Computed values

## SnGe4Te5(010) surface (space group Cm, no. 8), slab thickness = 4.2 Å
r²SCAN+rVV10 results
VBM depth below vacuum: 4.4 eV

## sodium uranium oxide (Na4UO5) (space group I4/m, no. 87), (001) surface plane, slab thickness = 4.6 Å
TASK results
VBM depth below vacuum: 4.1 eV